Computed values

Ge(SH)2S (space group Imm2)
functional: r2SCAN+SOC
valence-band spin splitting: 0.00 meV
conduction-band spin splitting: 0.00 meV

GdPuO4 (space group I4_1/amd)
functional: r2SCAN
E_f: -3.43 eV atom⁻¹

LaNiSb3 (space group Pbcm)
functional: r2SCAN
DOS at EF: 0.27 per eV per atom

ScPd4Au4 (space group I4/mmm)
functional: r2SCAN
imaginary part of the interband dielectric function at 3 eV: 16
imaginary part of the interband dielectric function at 5 eV: 5.8

Sc2MnPt3Si4 (space group P-4m2)
functional: r2SCAN
net magnetic moment μ: 0.00 μ_B/atom

LiYb2Cl5 (space group C2/c)
functional: r2SCAN+SOC
valence-band spin splitting: 0.00 meV
coefficient α of the SOC-induced valence-band spin splitting: 0.00 eV Å
conduction-band spin splitting: 0.00 meV
SOC-induced spin-splitting parameter α (conduction band): 0.00 eV Å

Ce3MnBi5 (space group P6_3/mcm)
functional: r2SCAN+rVV10
shortest Mn–Bi bond length: 2.95 Å
shortest Bi–Bi bond length: 3.22 Å
shortest Ce–Bi bond length: 3.23 Å

Zr2CoGa8 (space group P4/mmm)
functional: r2SCAN
E_f: -0.44 eV atom⁻¹

ordered YGa0.75Al0.25 (space group Pmm2)
functional: r2SCAN
second-order elastic constant C11: 122 GPa
second-order elastic constant C12: 54.1 GPa
second-order elastic constant C13: 34.6 GPa
second-order elastic constant C22: 106 GPa
second-order elastic constant C23: 43.0 GPa
second-order elastic constant C33: 141 GPa

SrAl2(SeO3)4 (space group P-1)
functional: r2SCAN
hull distance: 0.0 meV atom⁻¹
cohesive energy Ec: 4.61 eV atom⁻¹
density: 4.28 g/cm3

Zr3CoNiCuAl3 (space group P-6)
functional: r2SCAN
second-order elastic constant C11: 234 GPa
second-order elastic constant C12: 60.7 GPa
second-order elastic constant C13: 118 GPa
second-order elastic constant C33: 189 GPa
second-order elastic constant C44: 107 GPa

La3PdO6 (space group R-3)
functional: r2SCAN
electron DOS effective mass: 21 m₀
effective DOS Nc (T = 300 K): 2.5e+21 cm⁻³
energy distance to the next-lowest conduction band with the same spin orientation: 0.00 eV
hole DOS mass mdh: 30 m₀
hole effective density of states (Nv) at 300 K: 4e+21 cm⁻³
valence-band separation Ev1 − Ev2 within the VBM spin channel: 0.00 eV

HfTiSnO6 (space group P42nm)
functional: r2SCAN shifted to the HSE06 gap
static refractive index n(0): 2.11
high-frequency dielectric constant: 4.47
optical constant n at 589 nm: 2.17
double refraction at long wavelengths: 0.116
optical birefringence at 589 nm: 0.121
Abbe number: 27

Mg6Pd7Al16 (space group Fm-3m)
functional: r2SCAN
4d-projected local density of states at the Fermi level per eV per palladium atom: 0.11
3p-projected local density of states at the Fermi level per eV per aluminum atom: 0.27

PtCuAuZn (space group Pmmm)
functional: r2SCAN
shear modulus: 64.5 GPa
Young's modulus: 173 GPa
Poisson's ratio ν: 0.34
density: 15.1 g/cm3
incompressibility K: 179 GPa
universal anisotropy: 0.51

Sc3ZrAl8 (space group R3m)
functional: r2SCAN
second-order elastic constant C11: 217 GPa
second-order elastic constant C12: 42.4 GPa
second-order elastic constant C13: 46.6 GPa
second-order elastic constant C33: 212 GPa
second-order elastic constant C44: 90.0 GPa
second-order elastic constant C14: 5.4 GPa

Mn6Co5Ga (space group Cmmm)
functional: r2SCAN
ρλ product along the least favorable axis: 23.8 ×10⁻¹⁶ Ω m²
current spin polarization: 77 %

ScFe6P4 (space group P-6m2)
functional: r2SCAN
plasma frequency: 1.12 eV
RMS Fermi velocity: 1.04 ×10⁵ m/s
product of resistivity and mean free path: 44.2 ×10⁻¹⁶ Ω m²
minimum plasma energy ħω_p: 1.09 eV
ωp,max: 1.18 eV
resistivity–mean free path product along the best axis: 39.5 ×10⁻¹⁶ Ω m²

Zr5Pb3 (space group P63/mcm)
functional: r2SCAN
DOS at EF: 0.55 per eV per atom

Ba2Tb2Cu2Ti2O11 (space group P4/mmm)
functional: r2SCAN
E_f: -2.94 eV atom⁻¹

Y4BiS2 (space group Cmcm)
functional: r2SCAN+rVV10
average Bader volume per Y atom: 18.5 Å^3
average Bader volume per Bi atom: 44.1 Å^3
average Bader volume per S atom: 27.7 Å^3

InGaAlSb3 (space group Imm2)
functional: r2SCAN+rVV10
shortest Ga–Sb bond length: 2.66 Å
shortest Al–Sb bond length: 2.67 Å
shortest In–Sb bond length: 2.79 Å

PrNdN2 (space group R-3m)
functional: HSE06
remark: 4f levels left out
theoretical direct band gap: 0.67 eV

manganese diboride (MnB2) (space group Immm)
functional: r2SCAN
DOS at EF: 0.17 per eV per atom

YZnSn2 (space group P4/mmm)
functional: r2SCAN
imaginary part of the interband dielectric function at 3 eV: 12
imaginary part of the interband dielectric function at 5 eV: 7.2

HgV2O6 (space group Pbca)
functional: r2SCAN
second-order elastic constant C11: 199 GPa
second-order elastic constant C12: 96.0 GPa
second-order elastic constant C13: 59.0 GPa
second-order elastic constant C22: 185 GPa
second-order elastic constant C23: 88.3 GPa
second-order elastic constant C33: 110 GPa

La2CuAg (space group Pmc2_1)
functional: r2SCAN
remark: metallic, and in good metals electrons carry most of the heat
bulk modulus divided by modulus of rigidity: 3.41
vl: 3.22 km/s
shear wave velocity: 1.48 km/s
Debye-averaged speed of sound: 1.67 km/s
Debye characteristic temperature: 166 K
κL,min: 0.38 W/(m·K)

Ba4Cu (space group Cmce)
functional: r2SCAN+rVV10
EFG Vzz (Cu): -0.76 ×10²¹ V/m²
Cu quadrupolar asymmetry parameter ηQ: 0.68
absolute value of the nuclear quadrupole coupling constant of copper: 4.04 MHz
highest NQR transition frequency for Cu: 2.17 MHz

ScNiCuSi2 (space group I-4m2)
functional: r2SCAN
average Bader volume per Sc atom: 11.1 Å^3
average Bader volume per Ni atom: 13.8 Å^3
average Bader volume per Cu atom: 13.2 Å^3
average Bader volume per Si atom: 16.1 Å^3

Ca5Al2Bi (space group I4/mcm)
functional: r2SCAN
EFG Vzz (Al): 1.64 ×10²¹ V/m²
Al quadrupolar asymmetry parameter ηQ: 0.64
absolute value of the nuclear quadrupole coupling constant of aluminum: 5.83 MHz
highest NQR transition frequency for Al: 1.64 MHz
EFG Vzz (Bi): -2.46 ×10²¹ V/m²
Bi quadrupolar asymmetry parameter ηQ: 0.00

MgTi4GaN2 (space group P-6m2)
functional: r2SCAN
titanium 3d occupation number per atom: 2.8
occupied Ti 3d band center relative to the Fermi level: -2.34 eV
gallium 4s occupation number per atom: 1.2
occupied Ga 4s band center relative to the Fermi level: -6.31 eV
gallium 4p occupation number per atom: 2.3
occupied Ga 4p band center relative to the Fermi level: -2.94 eV

BaSrSnSe4 (space group Ama2)
functional: r2SCAN+rVV10
centroid of the occupied Se 4p PDOS (E_VBM = 0): -1.40 eV